Compound  Symmetry  System  Functional  Remark  Result
B4Se3S3  P-62c, no. 190  (0001) slab  r2SCAN+rVV10  -  E_surf 0.10 J/m2
LiV4Zn3  C2/m, no. 12  -  DFT-r2SCAN  -  shear modulus G 52 GPa; E-modulus 136 GPa
VNiB  Pnma  -  DFT-r2SCAN  -  ΔH_f -0.58 eV atom⁻¹
Hf5Ta3N12  I2_13, no. 199  -  DFT-r2SCAN  -  ΔH_f -1.57 eV atom⁻¹
Rh3Ir5  P4/mmm, no. 123  -  DFT-r2SCAN  -  density 18.79 g/cm³; ΔE vs. competing phases 12 meV per atom; energy of cohesion 6.51 eV atom⁻¹; Fermi-level density of states 0.99 per eV per atom
Li2HfN2  P-3m1, no. 164  -  r2SCAN+D4  -  net spin moment 0.00 μB per atom
Ra2MgWO6  Fm-3m, no. 225  interstitial nickel atom  the study of a defect (r2SCAN, against HSE06's band edges)  -  defect formation energy (DFE) with E_F at the center of the band gap, under defect-favoring growth conditions 2.32 eV; Ni_i formation energy (E_F at midgap, elemental Ni reference) 2.32 eV
CsGa(SO4)2  P-3, no. 147  -  DFT-HSE06  -  calculated E_gap 7.15 eV
Fe7Ge4  Cmcm, no. 63  -  DFT-r2SCAN  the magnetic order is undecided  net spin moment 1.14 μB per atom
alpha-cristobalite GeO2  -  (101) slab  DFT-r2SCAN  -  ionization potential 7.92 eV
Bi6Mg26Th4O43  P-1, no. 2  -  r2SCAN+U  -  density 6.20 g/cm³; ΔE vs. competing phases 52 meV per atom
Li2VO3  C2/m, no. 12  -  r2SCAN+U  -  average volume per atom 8.5 Å3/atom
InGa3Te4  R3m  (01-18) surface  r2SCAN+rVV10  may be polar  E_surf 0.41 J/m2
Sc5GaS4  I4/m, no. 87  -  DFT-r2SCAN  -  ΔH_f -1.83 eV atom⁻¹
MnVO2  R-3m, no. 166  -  r2SCAN+U  -  largest atom-resolved magnetic moment 4.21 Bohr magnetons; saturation magnetic polarisation J_s 0.00 T; magnetic energy difference ΔE = E_other − E_FM (lowest-energy other order) -169 meV per magnetic atom
InNb3O6  P-62m, no. 189  -  DFT-r2SCAN  -  shear modulus G 37 GPa; E-modulus 97 GPa
InRhO3  Pnma, no. 62  -  DFT-HSE06  -  calculated minimum direct band gap 2.19 eV; calculated band gap including spin-orbit coupling 2.17 eV
Ac4Ga2PN5  C2/c, no. 15  -  r2SCAN+rVV10  -  bulk modulus 102 GPa
Sr4Zr2GeSiO12  R-3, no. 148  -  DFT-r2SCAN  -  net spin moment 0.00 μB per atom
Li2SrSiO4  P3_121, no. 152  -  DFT-r2SCAN  -  ΔH_f -2.90 eV atom⁻¹
TiMoB3  Cmcm, no. 63  (170) slab  DFT-r2SCAN  -  E_surf 2.85 J/m2
Ba2La2Cu13  R-3m, no. 166  -  DFT-r2SCAN  -  shear modulus G 11 GPa; E-modulus 29 GPa
orthorhombic InS  Pnnm, no. 58  -  HSEsol  -  net spin moment 0.00 μB per atom
ZrBS  Cmcm, no. 63  -  r2SCAN+rVV10  -  density 5.16 g/cm³; ΔE vs. competing phases 286 meV per atom; energy of cohesion 6.27 eV atom⁻¹; Fermi-level density of states 0.26 per eV per atom